Simulation summary

* TaSeTe [R3m], 2D sheet, 3 layers: DFT (PBEsol) density of states within about 0.2 eV of the Fermi energy 0.864 states/eV per atom
* HfZr2CN2 (010) [Imm2], 9.1 Å film: DFT (PBE) density of states within about 0.2 eV of the Fermi energy 0.215 states/eV per atom
* GdFeO3-type SrRuO3 (001), 8.4 Å film: DFT (PBE) density of states within about 0.2 eV of the Fermi energy 0.385 states/eV per atom, spin polarisation of the electronic states near the Fermi level -21.19 %
* Mn2AlAs (100) [P21], 14.1 Å film: DFT (PBE) density of states within about 0.2 eV of the Fermi energy 0.692 states/eV per atom, spin polarisation of the electronic states near the Fermi level -4.65 %, highest spin moment of any atom 2.792 Bohr magnetons
* ordered Sn0.5Ge0.5 [F-43m]: DFT (PBE) (remark: doubtful) density of states within about 0.2 eV of the Fermi energy 0.057 states/eV per atom
* SnGe2 (10-11) [P-3m1], 10.5 Å film, hydrogen-capped: DFT (PBE) density of states within about 0.2 eV of the Fermi energy 0.041 states/eV per atom
* FeNiB2 (010) [Pmn21], 15.6 Å film: DFT (PBE) (remark: doubtful) density of states within about 0.2 eV of the Fermi energy 0.637 states/eV per atom
* Zr2Ir (101) [I4/mcm], 4.3 Å film: DFT (PBEsol) density of states within about 0.2 eV of the Fermi energy 1.197 states/eV per atom
* Ti2VMoN2 (100) [Imm2], 8.0 Å film: DFT (PBEsol) density of states within about 0.2 eV of the Fermi energy 0.852 states/eV per atom
* TiRhCoAl [P4mm]: revPBE density of states within about 0.2 eV of the Fermi energy 0.608 states/eV per atom, average Fermi velocity 2.554 10⁵ m/s
* face-centered tetragonal In: DFT (PBE) density of states within about 0.2 eV of the Fermi energy 0.449 states/eV per atom, average Fermi velocity 15.33 10⁵ m/s
* VW (010) [Cmmm], 11.0 Å film: DFT (PBEsol) density of states within about 0.2 eV of the Fermi energy 0.875 states/eV per atom
* Mg3Lu, (111) slab, about 10 Å thick, with Li for the outermost Lu: DFT-LDA density of states within about 0.2 eV of the Fermi energy 0.690 states/eV per atom
* Ni2Al5 [R-3m]: DFT-LDA density of states within about 0.2 eV of the Fermi energy 0.380 states/eV per atom
* IrPd [R-3m], (11-20) surface, 8.2 Å film: r2SCAN meta-GGA density of states within about 0.2 eV of the Fermi energy 1.349 states/eV per atom
* fcc Ru (111), 13.2 Å film: r2SCAN meta-GGA density of states within about 0.2 eV of the Fermi energy 1.279 states/eV per atom